When Al on the Zr site in orthorhombic ZrAl [Cmcm, No. 63] is calculated with PBEsol + dilute-defect thermodynamics with r²SCAN vibrations (remark: not checked against measurements), the log10 of the equilibrium concentration per lattice site at 400 °C (stoichiometric crystal) is -8.4, the log10 of the equilibrium concentration per lattice site at 400 °C (0.2 at.% excess Al) is -2.7 and the log10 of the equilibrium concentration per lattice site at 400 °C (0.2 at.% excess Zr) is -14.2. We ran PBEsol on HSE06 geometries on an N vacancy (charge +3; 1.8 Å into the amorphous Si3N4 from the interface at the N face (000-1) of Al0.25Ga0.75N; nearest its centre are Si at 2.1 Å, N at 2.7 Å and N at 2.7 Å) in a stack of Si$_3$N$_4$ on polar Al$_{0.25}$Ga$_{0.75}$N surfaces (remark: atoms' shifts narrowly missed their lab check; one small model of the interface) and found that its initial-state N 1s binding-energy shift caused by the defect (one atom 3.1 Å from the defect's centre) is 0.98 eV, its initial-state Si 2p binding-energy shift caused by the defect (one atom 3.1 Å from the defect's centre) is 1.03 eV, its initial-state N 1s binding-energy shift caused by the defect (one atom 3.2 Å from the defect's centre, the 3rd highest in value of 3 sorts there) is 0.80 eV, its initial-state N 1s binding-energy shift caused by the defect (one atom 3.2 Å from the defect's centre, the 2nd highest in value of 3 sorts there) is 1.29 eV, its initial-state N 1s binding-energy shift caused by the defect (one atom 3.2 Å from the defect's centre, the highest in value of 3 sorts there) is 1.54 eV and its initial-state Ga 2p binding-energy shift caused by the defect (one atom 3.2 Å from the defect's centre) is 1.09 eV. When the reaction Si-H* + GeH4 → Si-GeH3* + H2 on Si(110), with one H on each top Si atom (1.25 nm² cell, gas at 10 Pa) is calculated with transition-state theory on rev-vdW-DF2//r²SCAN+rVV10 (remark: this method missed its lab check on sticking probabilities; an upper limit), the log10 of the net rate per site in s⁻¹, ignoring competing reactions (150 °C) is -21.9, the log10 of the net rate per site in s⁻¹, ignoring competing reactions (250 °C) is -17.3, the log10 of the net rate per site in s⁻¹, ignoring competing reactions (350 °C) is -14.1 and the log10 of the net rate per site in s⁻¹, ignoring competing reactions (450 °C) is -11.8. When Cu diffusing by the vacancy mechanism in orthorhombic Mo$_2$C [Pbcn, No. 60] (Mo-site substitution plus Mo vacancy, a < c < b cell convention) is calculated with optB86b-vdW on r²SCAN geometries (remark: not checked against measurements; activation energies built on it missed their lab check), the migration barrier (along [001]) is 2.79 eV, the upper bound on the migration barrier (within the (010) plane) is 2.83 eV, the upper bound on the migration barrier (in all three dimensions) is 2.90 eV and the top of the highest hop in which the guest moves (above the lowest guest-vacancy pair) is 1.02 eV.